DFT results

Formula	Space group	System	Method	Remark	Result
rutile TiO2	P42/mnm, no. 136	Fe on the Ti site (Fe_Ti), total magnetic moment 4 μB for q = 0 and 5 μB for q = -1	r2SCAN meta-GGA	the carrier changes its orbital on the way; depends on the cell's size; the host also self-traps holes; from an extrapolated curve; such barriers missed their lab check, and real ones can be far lower	hole capture barrier E_b (classical, CCD, initial charge state q = -1) 0.04 eV
monoclinic Ga2O3	-	H-S pair (H_i–S_O), O sublattice position coordinated by 3 Ga atoms, mean separation 1.91 Å, total spin magnetization 1 μB (charge state +2), 0 μB (charge state +1)	HISS	one charge is never the lowest (negative U); the pair isn't bound at some charges; such barriers missed their lab check, and real ones can be far lower	classical barrier for electron capture at charge state +2 (configuration-coordinate diagram) 1.86 eV; Marcus electron-capture barrier, q = +2 1.95 eV
MgO	-	Zn on the Mg site (Zn_Mg), total magnetic moment 1 μB for q = +1 and 0 μB for q = 0	HISS	such barriers missed their lab check, and real ones can be far lower	hole capture barrier E_b (classical, CCD, initial charge state q = 0) 0.10 eV
C	Fd-3m	Hf on C's site, net spin 0 μB at charge 0 and 1 μB at charge -1	r2SCAN meta-GGA	one charge would lose its carrier to a band; such barriers missed their lab check, and real ones can be far lower	classical barrier for electron capture at charge state 0 (configuration-coordinate diagram) 0.10 eV